First-principles data

scission of chemisorbed C2H2 into adsorbed CHC and adsorbed H on CsCl-type RuSi(110) with Ru/Si termination by optB88-vdW//rev-vdW-DF2 (remark: the same calculation in rev-vdW-DF2 missed its lab check) -> activation energy (Ea) relative to the adsorbed reactant state 1.28 eV, apparent activation energy relative to the gas-phase reactant -0.50 eV
decomposition Al(CH3)BrCl* → Al(CH3)Br* + Cl* over Al-terminated γ-TiAl(110) by r2SCAN+rVV10//rev-vdW-DF2 (remark: the same calculation in rev-vdW-DF2 missed its lab check; the slab's lower magnetic state isn't used) -> activation energy (Ea) relative to the adsorbed reactant state 0.26 eV, apparent activation energy relative to the gas-phase reactant -1.64 eV